{"compound": "largely disordered BaMo electrode on a-ZrO₂, interfacial oxygen 2 nm⁻²", "method": "r2SCAN with HSE06 band edges", "remark": "a learned potential made the glass; doubtful", "barrier height Φ_Bp [eV]": 4.482}
{"compound": "largely disordered La electrode on a-ZrO₂, interfacial oxygen 7 nm⁻²", "method": "r2SCAN with HSE06 band edges", "remark": "a learned potential made the glass; doubtful", "barrier height Φ_Bp [eV]": 4.359}
{"compound": "crystalline Rh electrode on a-Al₂O₃, interfacial oxygen 7 nm⁻²", "method": "r2SCAN with HSE06 band edges", "remark": "a learned potential made the glass; doubtful", "barrier height Φ_Bp [eV]": 2.134}
{"compound": "crystalline MoWC₂ electrode on a-HfO₂, interfacial oxygen 2 nm⁻²", "method": "r2SCAN with HSE06 band edges", "remark": "a learned potential made the glass; doubtful", "barrier height Φ_Bp [eV]": 3.147}
{"compound": "largely disordered LuZn electrode on a-Al₂O₃", "method": "r2SCAN with HSE06 band edges", "remark": "a learned potential made the glass; doubtful", "barrier height Φ_Bp [eV]": 5.018}
{"compound": "crystalline Os₃Re electrode on a-ZrO₂, interfacial oxygen 4.5 nm⁻²", "method": "r2SCAN with HSE06 band edges", "remark": "a learned potential made the glass; doubtful", "barrier height Φ_Bp [eV]": 3.094}
{"compound": "Zn₃Ru electrode on a-ZrO₂", "method": "r2SCAN with HSE06 band edges", "remark": "a learned potential made the glass; doubtful", "barrier height Φ_Bp [eV]": 4.158}
{"compound": "film of a-AlPrO₃ on GaN", "method": "r2SCAN with hybrid band edges", "remark": "a learned potential made the glass; 4f levels left out", "hole injection barrier [eV]": 0.886}